{"compound": "Cu4Mg2V6O21", "space_group": "P1", "method": "r2SCAN+U", "electrons per atom (filled shells, Cu 3d)": 9.1, "band centre from the valence band top (filled shells, Cu 3d) [eV]": -3.20, "electrons per atom (filled shells, V 3d)": 2.9, "band centre from the valence band top (filled shells, V 3d) [eV]": -3.46, "electrons per atom (filled shells, O 2p)": 4.9, "band centre from the valence band top (filled shells, O 2p) [eV]": -2.58}
{"compound": "TiRuPtCu", "space_group": "#47", "method": "DFT (r2SCAN)", "electrons per atom (filled shells, Cu 3d)": 9.6, "band centre from the Fermi level (filled shells, Cu 3d) [eV]": -2.99}
{"compound": "Y2Mo3Ge4", "space_group": "#14", "method": "DFT (r2SCAN)", "electrons per atom (filled shells, Y 4d)": 2.3, "band centre from the Fermi level (filled shells, Y 4d) [eV]": -2.91, "electrons per atom (filled shells, Mo 4d)": 5.4, "band centre from the Fermi level (filled shells, Mo 4d) [eV]": -2.41, "electrons per atom (filled shells, Ge 4s)": 1.3, "band centre from the Fermi level (filled shells, Ge 4s) [eV]": -9.45}
{"compound": "Li3Cr2NpS6", "space_group": "#12", "method": "DFT (r2SCAN)", "electrons per atom (filled shells, Cr 3d)": 4.7, "band centre from the valence band top (filled shells, Cr 3d) [eV]": -2.99, "electrons per atom (filled shells, Np 6d)": 2.1, "electrons per atom (filled shells, Np 5f)": 4.2, "band centre from the valence band top (filled shells, Np 5f) [eV]": -0.49, "electrons per atom (filled shells, S 3p)": 4.8}
{"compound": "TlPbInCl6", "space_group": "#149", "method": "r2SCAN+rVV10", "electrons per atom (filled shells, In 5s)": 0.8, "band centre from the valence band top (filled shells, In 5s) [eV]": -6.54, "electrons per atom (filled shells, In 5p)": 1.4, "electrons per atom (filled shells, Cl 3p)": 5.4, "band centre from the valence band top (filled shells, Cl 3p) [eV]": -1.89}
{"compound": "TlPaTeO6", "space_group": "#163", "method": "DFT (r2SCAN)", "electrons per atom (filled shells, O 2p)": 4.8, "band centre from the valence band top (filled shells, O 2p) [eV]": -2.54}
{"compound": "Nb2VSb", "space_group": "#40", "method": "DFT (r2SCAN)", "electrons per atom (filled shells, Sb 5p)": 3.4, "band centre from the Fermi level (filled shells, Sb 5p) [eV]": -4.27}
{"compound": "CuCo3(PO4)4", "space_group": "#6", "method": "r2SCAN+U", "electrons per atom (filled shells, O 2p)": 5.0, "band centre from the valence band top (filled shells, O 2p) [eV]": -3.13}
{"compound": "LaRh5SnP2", "space_group": "#123", "method": "DFT (r2SCAN)", "electrons per atom (filled shells, La 5d)": 1.9, "band centre from the Fermi level (filled shells, La 5d) [eV]": -2.93, "electrons per atom (filled shells, La 4f)": 0.2, "band centre from the Fermi level (filled shells, La 4f) [eV]": -2.09, "electrons per atom (filled shells, Rh 4d)": 8.3, "band centre from the Fermi level (filled shells, Rh 4d) [eV]": -2.81}
{"compound": "V7Ru6B8", "space_group": "P6/m", "method": "DFT (r2SCAN)", "electrons per atom (filled shells, V 3d)": 3.8, "band centre from the Fermi level (filled shells, V 3d) [eV]": -2.79, "electrons per atom (filled shells, Ru 4d)": 7.2, "band centre from the Fermi level (filled shells, Ru 4d) [eV]": -3.43, "electrons per atom (filled shells, B 2p)": 2.6, "band centre from the Fermi level (filled shells, B 2p) [eV]": -5.04}
{"compound": "SrPt2GeSi", "space_group": "#129", "method": "DFT (r2SCAN)", "electrons per atom (filled shells, Pt 5d)": 9.0, "band centre from the Fermi level (filled shells, Pt 5d) [eV]": -3.94, "electrons per atom (filled shells, Ge 4s)": 1.6, "band centre from the Fermi level (filled shells, Ge 4s) [eV]": -9.07, "electrons per atom (filled shells, Ge 4p)": 3.0, "band centre from the Fermi level (filled shells, Ge 4p) [eV]": -3.73}
{"compound": "ZrV(PO4)3", "space_group": "#161", "method": "DFT (r2SCAN)", "electrons per atom (filled shells, O 2p)": 4.9, "band centre from the valence band top (filled shells, O 2p) [eV]": -2.90}
{"compound": "C9H18Cl4N3O2P3", "space_group": "#2", "method": "r2SCAN+rVV10", "electrons per atom (filled shells, O 2p)": 4.7, "band centre from the valence band top (filled shells, O 2p) [eV]": -3.87, "electrons per atom (filled shells, N 2p)": 4.3, "band centre from the valence band top (filled shells, N 2p) [eV]": -2.44, "electrons per atom (filled shells, Cl 3p)": 5.2, "band centre from the valence band top (filled shells, Cl 3p) [eV]": -2.58}
{"compound": "La3Ag2Ga", "space_group": "#164", "method": "DFT (r2SCAN)", "electrons per atom (filled shells, La 5d)": 2.2, "band centre from the Fermi level (filled shells, La 5d) [eV]": -1.80, "electrons per atom (filled shells, La 4f)": 0.1, "band centre from the Fermi level (filled shells, La 4f) [eV]": -1.35, "electrons per atom (filled shells, Ag 4d)": 9.7, "band centre from the Fermi level (filled shells, Ag 4d) [eV]": -5.07}
{"compound": "Ba3AsN", "space_group": "#194", "method": "r2SCAN+rVV10", "electrons per atom (filled shells, N 2p)": 4.7, "band centre from the valence band top (filled shells, N 2p) [eV]": -1.30}
{"compound": "C8H24N4P4", "space_group": "I41/a", "method": "r2SCAN+rVV10", "electrons per atom (filled shells, N 2p)": 4.4, "band centre from the valence band top (filled shells, N 2p) [eV]": -2.49}